First-principles data

According to r2SCAN-D4/SMD//B3LYP-D4, the aqueous cleavage of the Si-N bond of Si(NHSiH3)F2-NHSiH3 (a cluster model of silicon nitride) by H3PO4 (3 further explicit waters, etchant at 1 mol/L, associative path) (remark: this method missed its lab check) has a G_rel of the reactant complex (RC) at 25 °C, with the infinitely separated reactants set to zero of 24.6 kJ/mol, a ΔG_TS1 relative to the sum of the isolated reactants (Si–O bond making, T = 25 °C) of 28.7 kJ/mol, a Gibbs energy change from the separated reactants to the first intermediate (adduct) at 25 °C of 21.8 kJ/mol, a G(TS2, 2 H transfers) − G(separated reactants) at 25 °C of 24.2 kJ/mol, a relative free energy at 25 °C of the adduct formed as the second intermediate, with the sum of the isolated reactants set to zero of -8.5 kJ/mol and a Gibbs free energy of TS3 (Si-N bond cleavage) relative to the separated reactants at 25 °C of 6.1 kJ/mol.

At the r2SCAN-D4/SMD//B3LYP-D4 level, the splitting of the silicon model compound SiH2(SiH3)-SiH3 at the Si-Si bond by H3PO4 in water (3 further explicit waters, etchant at 1 mol/L, direct path with no adduct) (remark: this method missed its lab check) shows a G_rel of the reactant complex (RC) at 25 °C, with the infinitely separated reactants set to zero of 30.5 kJ/mol, a relative free energy of the TS (Si-O formation, Si-Si cleavage and 2 H transfers, separated reactants = 0, 25 °C) of 130.1 kJ/mol and a ΔG(separated reactants → product complex) at 25 °C of -33.5 kJ/mol.